Calculated properties

When Pd3Ag4Au4 [Immm, #71] is calculated with r2SCAN, the minimum silver–gold bond distance d_min is 2.83 Å, the Au–Au nearest-neighbor distance is 2.84 Å, the minimum palladium–gold bond distance d_min is 2.85 Å and the Ag–Ag nearest-neighbor distance is 2.86 Å.

We ran r2SCAN on ordered TaGa0.5Al0.5 [Cmcm, #63] and found that its intraband plasma frequency is 2.91 eV, its root-mean-square Fermi velocity is 3.51 ×10⁵ m/s, its resistivity–mean free path product (ρλ) is 22.3 ×10⁻¹⁶ Ω m², its lowest free-carrier plasma energy is 2.52 eV, its maximum plasma frequency is 3.46 eV and its ρ × λ (best axis) is 15.8 ×10⁻¹⁶ Ω m².

When KGdSiTe4 [P2_1, #4] is calculated with r2SCAN+rVV10, the hole effective mass along the b axis is 0.46 m0, the valence-band hole effective mass at an angle of 7° to a is 2.1 m0 and the mh* (7° from c*) is 7.6 m0.

When ordered KSr0.5Ca0.5F3 [P2_1/c, #14] is calculated with HSE06, the computed minimum direct band gap is 8.72 eV and the computed band gap with SOC is 8.70 eV.

We ran r2SCAN+U on Cs2RbVOF5 [I4mm, #107] and found that its magnitude of CQ(Rb) is 1.73 MHz, its highest zero-field quadrupole resonance frequency of the Rb nuclei is 0.865 MHz, its vanadium electric field gradient (Vzz) is 0.78 ×10²¹ V/m², its ηQ(V) is 0.00, its magnitude of CQ(V) is 0.975 MHz and its highest zero-field quadrupole resonance frequency of the V nuclei is 0.209 MHz.

When NbFe4Ga [F-43m, #216] is calculated with r2SCAN, the saturation magnetisation μ_0M_s is 1.16 T and the spin polarization ratio at the Fermi level is 23 %.

We ran r2SCAN on IrGaB [Cmcm, #63] and found that its optical dielectric constant (real part, 633 nm) is 10 and its imaginary dielectric function ε2(633 nm) is 19.

We ran r2SCAN on Y4Al5Si2 [P2/m] and found that its optical dielectric constant (real part, 633 nm) is -0.56 and its imaginary dielectric function ε2(633 nm) is 20.